Simulation summary

| formula | space group | case | functional | result |
|---|---|---|---|---|
| intermetallic Y₃Cu₅ | Cmcm, #63 | - | DFT-r2SCAN | net magnetic moment 0.00 μB/atom |
| intermetallic PdHg₂Sn | Cmce, #64 | (312) surface plane | r²SCAN+rVV10 | work function 4.32 eV |
| ordered Cs₀.₅Li₀.₅Sn | Fd-3m, #227 | - | DFT-r2SCAN | volume 38.5 Å³/atom |
| tin niobium telluride Sn₃NbTe₅ | P312, #149 | - | r²SCAN+rVV10 | formation energy -0.33 eV/atom |
| strontium gallium bismuth arsenide SrGa₂BiAs | P2₁/m, #11 | - | r²SCAN+rVV10 | shear modulus 32 GPa; Young's modulus 78 GPa |
| nickel palladium germanide NiPdGe | P4/nmm, #129 | - | DFT-r2SCAN | net magnetic moment 0.00 μB/atom |
| ordered Mg₀.₁₂₅Hg₀.₈₇₅Te | P-4m2, #115 | (201) surface plane | r²SCAN+rVV10 | surface energy 0.32 J/m2 |
| rocksalt scandium arsenide | Fm-3m, #225 | - | a learned potential, quasi-harmonic to first order, on a structure that the potential relaxed and DFT didn't | mean linear thermal expansion at 300 K by a learned potential 9.1 10⁻⁶/K; mean linear thermal expansion from 300 to 1000 K by a learned potential 9.7 10⁻⁶/K; mean Grüneisen parameter at 300 K by a learned potential 1.37; thermal pressure coefficient at 300 K by a learned potential 2.60 MPa/K; thermal expansion along a at 300 K by a learned potential 9.1 10⁻⁶/K; thermal expansion along b at 300 K by a learned potential 9.1 10⁻⁶/K |